## ordered In0.75Ga0.25Sb0.25As0.75 [#160]
optB86b-vdW results
remark: doubtful: it includes the strain energy of another functional's geometry
formation energy: -0.17 eV/atom

## LiScSSe [Cc]
DFT (r2SCAN) results
formation energy: -1.75 eV/atom